1. adsorbate-free Rh(111), surface Rh atom (bonded to 9 Rh, and to S of the adsorbate; 0.1 Å above the adsorbate-free surface's top heavy atom; one of 2 alike) beside intact adsorbed H2S, surface concentration Γ = 1.01 nm⁻²: r²SCAN+rVV10 (remark: at best metastable, as a reacted form is lower) shortest Rh-Rh bond distance 2.65 Å, upper end of the Rh–Rh bond-length range 2.77 Å, r(Rh_surf–S_ads) 2.25 Å